Simulation summary

Formula	Space group	Method	Remark	Energy of mixing from BaSiF6 and BaSiCl6 in the Fm-3m structure [meV/atom]
BaSiCl4F2	I4/mmm	PBEsol	doubtful: the cell and its end members may not have kept one structure	-7.831